1. Cu2InAlTe4 (I-4), Co on Cu's site: the study of a defect (r²SCAN+rVV10, against HSE06's band edges) defect's formation energy in mid-gap, under the growth that favours it 0.61 eV
2. ordered Mg<sub>0.5</sub>Cd<sub>0.5</sub>Te (P-4m2), Au dopant on a Mg site: the study of a defect (r²SCAN+rVV10, against HSE06's band edges, with one trapped carrier's self-interaction removed) defect's formation energy in mid-gap, under the growth that favours it 0.72 eV
3. MgAs2 (I4122), Sc on As's site: the study of a defect (r²SCAN, against HSE06's band edges) defect's formation energy in mid-gap, under the growth that favours it 3.59 eV
4. CdBe<sub>2</sub>Se<sub>3</sub> (Fdd2), Ag interstitial: the study of a defect (r²SCAN, against HSE06's band edges, with one trapped carrier's self-interaction removed) defect's formation energy in mid-gap, under the growth that favours it 2.33 eV, interstitial's formation energy in mid-gap, from its element 2.33 eV
5. TlAgPbAs2S5 (P-1), N on S's site: the study of a defect (r²SCAN+rVV10, against HSE06's band edges) defect's formation energy in mid-gap, under the growth that favours it 2.61 eV
6. Li2TaNbO6 (R3), Li vacancy: the study of a defect (r²SCAN, against HSE06's band edges) defect's formation energy in mid-gap, under the growth that favours it 0.59 eV
7. anatase TiO2 (I41/amd), interstitial O: the study of a defect (r²SCAN, against HSE06's band edges) defect's formation energy in mid-gap, under the growth that favours it 2.52 eV, interstitial's formation energy in mid-gap, from its element 1.42 eV
8. wurtz-stannite Cu<sub>2</sub>MgSiS<sub>4</sub>, Fe interstitial: the study of a defect (r²SCAN, against HSE06's band edges) defect's formation energy in mid-gap, under the growth that favours it 3.22 eV, interstitial's formation energy in mid-gap, from its element 2.81 eV
9. AgIn<sub>3</sub>Sb<sub>2</sub>Te<sub>2</sub> (P-4m2), As interstitial: the study of a defect (r²SCAN+rVV10, against HSE06's band edges) defect's formation energy in mid-gap, under the growth that favours it 3.34 eV, interstitial's formation energy in mid-gap, from its element 3.02 eV
10. Ba3TaAs3O (Pnma), V on Ta's site: the study of a defect (r²SCAN+rVV10, against HSE06's band edges) defect's formation energy in mid-gap, under the growth that favours it -0.05 eV, defect's formation energy in mid-gap on its cheapest site, under the growth that favours it -0.05 eV
11. Be2Si2As3P (C2), Fe on Si's site: the study of a defect (r²SCAN, against HSE06's band edges) defect's formation energy in mid-gap, under the growth that favours it 1.54 eV
12. ordered Cd<sub>0.5</sub>Zn<sub>0.5</sub>SnSb<sub>2</sub> (I-4), Cl interstitial: the study of a defect (r²SCAN+rVV10, against HSE06's band edges) defect's formation energy in mid-gap, under the growth that favours it 2.05 eV, interstitial's formation energy in mid-gap, from its element 0.01 eV
13. Ta<sub>2</sub>W<sub>2</sub>O<sub>11</sub> (R-3m), F dopant on an O site: the study of a defect (r²SCAN+rVV10, against HSE06's band edges, with one trapped carrier's self-interaction removed) defect's formation energy in mid-gap, under the growth that favours it -0.43 eV, defect's formation energy in mid-gap on its cheapest site, under the growth that favours it -0.57 eV
14. ordered AgGaSe<sub>1.5</sub>S<sub>0.5</sub> (C2), As dopant on a Se site: the study of a defect (r²SCAN, against HSE06's band edges) defect's formation energy in mid-gap, under the growth that favours it 0.88 eV
15. orthorhombic SiSe<sub>2</sub>, As dopant on a Si site: the study of a defect (r²SCAN+rVV10, against HSE06's band edges) defect's formation energy in mid-gap, under the growth that favours it 0.99 eV
16. Tm<sub>2</sub>S<sub>3</sub> (P2<sub>1</sub>/m), Zn dopant on a Tm site: the study of a defect (r²SCAN, against HSE06's band edges, with one trapped carrier's self-interaction removed) defect's formation energy in mid-gap, under the growth that favours it 0.84 eV